DFT results

1. Ba3Sn2 [R-3]: r2SCAN+rVV10 B0 21 GPa
2. Ru16AuSi15 [Fm-3m]: r2SCAN B0 275 GPa
3. In2VTe4 [P-3m1]: r2SCAN+rVV10 B0 29 GPa
4. La3CO2 [Immm]: r2SCAN B0 117 GPa